DFT results

lutetium tantalate (I-4m2) by DFT-LDA (remark: doubtful) → electron effective mass m* 0.47 mₑ
Pb2TiSnO6 (P4mm), +2.4% biaxial strain parallel to (110) by GGA-PBEsol → electron effective mass m* 0.59 mₑ
TiSi (Fm-3m) by r2SCAN meta-GGA → average volume per atom 16.5 Å³/atom
Ag3Cu3Sn2 (Pmm2), -1% biaxial strain in the (001) plane by GGA-PBEsol → average volume per atom 16.1 Å³/atom